DFT results

Ga8Se3S5 [P1], neutral S-on-Se antisite (site 1 of 3), 32-atom cell, from the pure elements
functional: PBEsol+D3(BJ)
remark: doubtful: it includes the strain energy of another functional's geometry
defect formation enthalpy ΔH<sub>f</sub>: -0.44 eV

orthorhombic Ge<sub>2</sub>Si<sub>3</sub>C<sub>5</sub> [Imm2], neutral silicon vacancy (V<sub>Si</sub>) (site 1 of 3), 50-atom supercell, referenced to the pure elements
functional: PET-OMat-S (machine-learned potential)
defect formation enthalpy ΔH<sub>f</sub>: 6.16 eV